{"compound": "Si(111) covered by 1 ML H (one per top Si atom)", "system": "etch step H(g) → H (on the site's own Si), with the surface's Si-Si (the named bond) parted, which frees SiH2(OH)2 (the first reaction of H• near the Si-Si back bond of (*Si)SiH(OH)2), 1.15 nm² surface cell", "method": "transition-state theory on HSE06-D3(BJ)//r²SCAN+rVV10", "remark": "this method missed its lab check on barriers; another bond may react more easily; semilocal DFT tends to lower or remove radicals' barriers", "log10 of the reaction rate per free site (s⁻¹) from the gas at 1 Torr and 25 °C": 1.3, "log10 of the reaction rate per free site (s⁻¹) from the gas at 1 Torr and 250 °C": 2.8, "log10 of the reaction rate per free site (s⁻¹) from the gas at 1 Torr and 600 °C": 3.6}
{"compound": "α-cristobalite SiO2(101) with 4.9 single silanols per nm²", "system": "etch step (*O)3Si(CF3) + HCl(g) → (*O)2SiCl(CF3) + *OH (HCl breaking the Si-O back bond), 1.63 nm² cell", "method": "transition-state theory on RPBE//r²SCAN+rVV10", "remark": "r2SCAN+rVV10 missed its lab check on barriers", "log10 of the reaction rate per free site in s⁻¹ from the gas phase at 1 Torr and 25 °C": -28.0, "log10 of the reaction rate per free site in s⁻¹ from the gas phase at 1 Torr and 250 °C": -15.1, "log10 of the reaction rate per free site in s⁻¹ from the gas phase at 1 Torr and 600 °C": -8.1}
{"compound": "Cl-covered Ge(001)-2×1", "system": "reaction SiH4(g) + Cl* → SiH3* + HCl(g) (exchange with a surface group; the two bonds swap partners) at a surface Ge atom, 2.56 nm² surface cell", "method": "transition-state theory on HSE06-D3(BJ)//r²SCAN+rVV10", "remark": "not checked against measurements", "log10 of the reaction rate per free site in s⁻¹ from the gas at 1 Torr and 300 °C": -8.7, "log10 of the reaction rate per free site in s⁻¹ from the gas at 1 Torr and 400 °C": -6.9, "log10 of the reaction rate per free site in s⁻¹ from the gas at 1 Torr and 500 °C": -5.6}
{"compound": "Cl-covered Si(001)-2×1", "system": "reaction SiCl2(g) + Cl* → SiCl3* (insertion in a surface bond) at a surface Ge atom next to Ge, 2.36 nm² cell", "method": "transition-state theory on rev-vdW-DF2//r²SCAN+rVV10", "remark": "not checked against measurements", "log10 of the reaction rate per free site in s⁻¹ from the gas at 1 Torr and 400 °C": 1.1, "log10 of the reaction rate per free site in s⁻¹ from the gas at 1 Torr and 600 °C": 1.2, "log10 of the reaction rate per free site in s⁻¹ from the gas at 1 Torr and 800 °C": 1.3, "log10 of the reaction rate per free site in s⁻¹ from the gas at 1 Torr and 1000 °C": 1.4, "common logarithm of the rate constant in s⁻¹ for the adsorbed reactant to cross the barrier at 400 °C": 10.1, "common logarithm of the rate constant in s⁻¹ for the adsorbed reactant to cross the barrier at 600 °C": 10.5}
{"compound": "β-Si3N4(0001) with 6.0 NH2 and 6.0 NH per nm²", "system": "reaction N-H* + Si2H6 → N-SiH3* + SiH4 (first ligand exchange), 1.50 nm² cell", "method": "transition-state theory on r²SCAN+rVV10", "remark": "this method missed its lab check on barriers", "log10 of the reaction rate per free site in s⁻¹ from the gas at 1 Torr and 100 °C": -11.6, "log10 of the reaction rate per free site in s⁻¹ from the gas at 1 Torr and 200 °C": -8.8, "log10 of the reaction rate per free site in s⁻¹ from the gas at 1 Torr and 300 °C": -6.9, "log10 of the reaction rate per free site in s⁻¹ from the gas at 1 Torr and 400 °C": -5.6, "common logarithm of the rate constant in s⁻¹ for the adsorbed reactant to cross the barrier at 100 °C": -4.5, "common logarithm of the rate constant in s⁻¹ for the adsorbed reactant to cross the barrier at 200 °C": -0.9}